Calculated properties

We ran PBEsol on r2SCAN+rVV10 geometries on a shorted capacitor of wurtzite Zn0.67Mg0.33O (0001) between N-ended HfN(111) electrodes (8 cation planes thick, ordered alloy with zigzag chains of the rarer cation, rock-salt HfN strained to fit the film, abrupt single-domain model) (remark: the same calculation in r2SCAN+rVV10 missed its lab check; an electrode reconstructed; a band edge is near the Fermi level in r2SCAN+rVV10, so carriers may spill into the film; includes any change in the interface's bonding) and found that its Φn(P away from electrode) − Φn(P toward electrode) is 0.60 eV.
When a shorted capacitor of polar (Pca21) Hf0.5Zr0.5O2 (111) between Rh(111) electrodes (6 cation planes thick, ordered alloy, fcc Rh strained to fit the film, abrupt single-domain model, polarization counted from cubic fluorite, with 1/2 O added for each outermost cation at its top interface, at the top electrode) is calculated with r2SCAN+rVV10 (remark: this method missed its lab check; includes any change in the interface's bonding), the Φn(P away from electrode) − Φn(P toward electrode) is -0.19 eV and the eff. screening length is -0.024 Å.
When wurtzite Al0.67Sc0.33N(0001) grown on Pt(111) and capped with Au(111), under short-circuit conditions (8 cation planes thick, ordered alloy with zigzag chains of the rarer cation, fcc Pt and fcc Au strained to fit the film, abrupt single-domain model, at the bottom electrode) is calculated with LDA on r2SCAN+rVV10 geometries (remark: the same calculation in r2SCAN+rVV10 missed its lab check; includes any change in the interface's bonding), the Φn(P away from electrode) − Φn(P toward electrode) is -0.31 eV.
We ran r2SCAN+rVV10 on a ferroelectric Pca2_1 Hf0.5Zr0.5O2(001) film sandwiched between W(110) electrodes under short-circuit conditions (8 cation planes thick, ordered alloy, bcc W strained to fit the film, abrupt single-domain model, polarization counted from cubic fluorite, with Al in place of all the outermost cations and 1/2 O removed for each outermost cation at its top interface, at the bottom electrode) (remark: this method missed its lab check; includes any change in the interface's bonding) and found that its Φn(P away from electrode) − Φn(P toward electrode) is -0.54 eV and its eff. screening length is -0.045 Å.
We ran TASK on r2SCAN+rVV10 geometries on a shorted capacitor of wurtzite AlN (0001) between Pt(111) electrodes (8 cation planes thick, fcc Pt strained to fit the film, abrupt single-domain model, with 1/3 H added for each outermost cation at its top interface, at the top electrode) (remark: the same calculation in r2SCAN+rVV10 missed its lab check; an electrode reconstructed; includes any change in the interface's bonding) and found that its Φn(P away from electrode) − Φn(P toward electrode) is -0.05 eV.
We ran LDA on r2SCAN+rVV10 geometries on a shorted FeCAP made of (001)-oriented Pca21 HfO2 and (111)-oriented, nitrogen-terminated ZrN electrodes (tFE = 8 cation layers, B1-ZrN strained to the FE lattice, abrupt monodomain model, P vs. cubic fluorite) (remark: the same calculation in r2SCAN+rVV10 missed its lab check; the electrode is strained by up to 6.9%; an electrode reconstructed; includes any change in the interface's bonding) and found that its Φn(P away from electrode) − Φn(P toward electrode) is -1.41 eV.
We ran PBEsol on r2SCAN+rVV10 geometries on a shorted capacitor of polar (Pca21) Hf0.5Zr0.5O2 (111) between Ru(0001) electrodes (6 cation planes thick, ordered alloy, hcp Ru strained to fit the film, abrupt single-domain model, polarization counted from cubic fluorite, with Sc in place of all the outermost cations and 1/2 O removed for each outermost cation at its top interface, at the bottom electrode) (remark: the same calculation in r2SCAN+rVV10 missed its lab check; includes any change in the interface's bonding) and found that its Φn(P away from electrode) − Φn(P toward electrode) is -0.16 eV.
When the short-circuited Pt/o-Hf0.5Zr0.5O2/Pt heterostructure (polar Pca2_1 phase, all layers (111)-oriented) (monodomain ordered-alloy ferroelectric 8 cation layers thick, fcc Pt constrained to its in-plane lattice, abrupt interfaces, polarization with respect to Fm-3m fluorite) is calculated with PBEsol on r2SCAN+rVV10 geometries (remark: the same calculation in r2SCAN+rVV10 missed its lab check; an electrode reconstructed; includes any change in the interface's bonding), the Φn(P away from electrode) − Φn(P toward electrode) is 0.02 eV.
We ran r2SCAN+rVV10 on a tetragonal P4mm KNbO3(001) slab between two Ru-terminated RuAl(001) contacts held at the same potential (16 cation planes thick, ending in NbO2 below and KO above, CsCl-type RuAl strained to fit the film, abrupt single-domain model, at the bottom electrode) (remark: this method missed its lab check; the electrode is strained by up to 5.8%; sensitive to the k-mesh; carriers spilled into the film in r2SCAN+rVV10, so barriers and fields reflect a pinned band edge, not the interface; includes any change in the interface's bonding) and found that its Φn(P away from electrode) − Φn(P toward electrode) is 0.87 eV and its eff. screening length is 0.136 Å.
When a shorted FeCAP made of (001)-oriented Pca21 Hf0.5Zr0.5O2 and (100)-oriented, oxygen-terminated RuO2 electrodes (8 cation planes thick, ordered alloy, rutile RuO2 strained to fit the film, abrupt single-domain model, polarization counted from cubic fluorite, with 1/2 O added and 1/2 H added for each outermost cation at its top interface, at the top electrode) is calculated with r2SCAN+rVV10 (remark: this method missed its lab check; sensitive to spin; includes any change in the interface's bonding), the Φn(P away from electrode) − Φn(P toward electrode) is -0.01 eV and the eff. screening length is -0.001 Å.
When a (001)-oriented ferroelectric PbZr0.5Ti0.5O3 film (P4mm) sandwiched between short-circuited TiC(001) electrodes (16 cation planes thick, ending in (Zr,Ti)O2 below and PbO above, ordered alloy, rock-salt TiC strained to fit the film, abrupt single-domain model, at the bottom electrode) is calculated with r2SCAN+rVV10 (remark: this method missed its lab check; the electrode is strained by up to 7.7%; carriers spilled into the film in r2SCAN+rVV10, so barriers and fields reflect a pinned band edge, not the interface; includes any change in the interface's bonding), the Φn(P away from electrode) − Φn(P toward electrode) is 1.03 eV and the eff. screening length is 0.064 Å.
We ran RPBE on r2SCAN+rVV10 geometries on a shorted capacitor of wurtzite GaN (0001) between RuO2-ended SrRuO3(001) electrodes (8 cation planes thick, cubic perovskite SrRuO3 strained to fit the film, single domain) (remark: the same calculation in r2SCAN+rVV10 missed its lab check; an electrode reconstructed; an interface reacted; a band edge may be pinned at the Fermi level; includes any change in the interface's bonding) and found that its Φn(P away from electrode) − Φn(P toward electrode) is 1.11 eV.